According to PBEsol, ordered CdS0.2Te0.6Se0.2 (#8) has a formation energy of -0.33 eV per atom. According to HSE06, Ag1 Li3 Lu4 Te8 (#164) has a formation energy of -1.36 eV per atom. According to rev-vdW-DF2, a free-standing 2D crystal of ordered Hf0.75Zr0.25STe (#6) (1-layer) has a formation energy of -1.19 eV per atom. At the r2SCAN+D4 level, Cd2 Hg1 O3 (#9) (remark: doubtful: it includes the strain energy of another functional's geometry) shows a formation energy of -0.98 eV per atom. At the r2SCAN+SOC level, Mo2 Ti2 V1 (#166) (remark: doubtful: it includes the strain energy of another functional's geometry) shows a formation energy of -0.07 eV per atom. At the HSE06 level, As2 Au4 Pd1 Sn1 (#71) shows a formation energy of -0.01 eV per atom. At the PET-MAD-S 1.6 (machine-learned potential) level, Ag3 Pd5 (#69) shows a formation energy of -0.02 eV per atom. According to PBEsol, As1 Bi1 Rh2 (#14) has a formation energy of -0.36 eV per atom. According to PBEsol, CuTiGe (Pnma) has a formation energy of -0.50 eV per atom. According to LAK, Pb3S2Te (C2/c) (remark: doubtful: it includes the strain energy of another functional's geometry) has a formation energy of -0.64 eV per atom. According to HSE06, Mn4 Mo1 V5 (#123) (remark: doubtful: it includes the strain energy of another functional's geometry) has a formation energy of 0.36 eV per atom. According to LDA, Nb2 O8 Sr3 (#166) has a formation energy of -3.24 eV per atom. At the HSE06 level, In1 Ti4 (#71) (remark: doubtful: it includes the strain energy of another functional's geometry) shows a formation energy of -0.09 eV per atom. According to TM, ZrTiAg (P4/nmm) (remark: doubtful: it includes the strain energy of another functional's geometry) has a formation energy of -0.05 eV per atom. At the PET-OMat-S (machine-learned potential) level, As1 Cu6 Sb1 Se8 (#38) shows a formation energy of -0.12 eV per atom. At the MS2 level, IrSF (P3m1) (remark: doubtful: it includes the strain energy of another functional's geometry) shows a formation energy of -0.66 eV per atom. According to r2SCAN, SbAlTe3 (P21/m) has a formation energy of -0.24 eV per atom. According to r2SCAN+rVV10, Al5 Co2 Cu1 Ru2 (#123) (remark: doubtful: it includes the strain energy of another functional's geometry) has a formation energy of -0.56 eV per atom. At the PET-OMAD-S (machine-learned potential) level, Nb3 Se1 (#223) shows a formation energy of -0.22 eV per atom. At the PBEsol level, Pt3 Se1 Te2 (#155) shows a formation energy of -0.16 eV per atom. At the PBEsol level, ordered Ba0.5Ca0.5Mg2Au3 (#139) shows a formation energy of -0.57 eV per atom. According to PET-OMAD-S (machine-learned potential), Ca4 Se3 (#166) has a formation energy of -1.71 eV per atom. At the RPA@r2SCAN level, H6 K1 Mn1 Na1 (#216) (remark: doubtful: it includes the strain energy of another functional's geometry) shows a formation energy of -0.10 eV per atom. At the r2SCAN level, Mg2 Rh2 Si1 (#127) shows a formation energy of -0.69 eV per atom.